| Formula | Symmetry | System | Method | Defect formation energy [eV] | measured |
|---|---|---|---|---|---|
| monoclinic arsenic(III) selenide | P2_1/c | neutral V_Se defect, 4e site (0.13, 0.62, 0.6), under Se-rich conditions | r2SCAN+rVV10 | 0.99 | - |
| CrMg15 | P-6m2 | neutral V_Mg defect, 2h (1/3, 2/3, z) site with z = 0.25, under magnesium-rich conditions | r²SCAN | 0.78 | - |
| AlPd2 | Pnma | neutral V_Pd defect, 4c site (0.16, 0.25, 0.57), under Pd-rich conditions | r²SCAN | 1.75 | - |
| Ir (iridium) | - | neutral V_Ir defect, under iridium-rich conditions | r²SCAN | 1.65 | Ir (Fm-3m): vacancy formation energy = 1.97 eV |
| CN2Zr3 | Immm | neutral V_C defect, under carbon-rich conditions | r²SCAN | 1.94 | - |
| Ga9Mn2Sc3 | Immm | neutral V_Ga defect, Ga-rich growth conditions, 8l position at fractional coordinates 0, 0.29, 0.14 | r²SCAN | 1.01 | - |
| Ag2O4SiZn | I-4 | neutral V_O defect, under oxygen-rich conditions | r²SCAN | 3.80 | - |
| alpha-silver gallate | R-3m | neutral V_Ag defect, under silver-rich conditions | r²SCAN | 1.45 | - |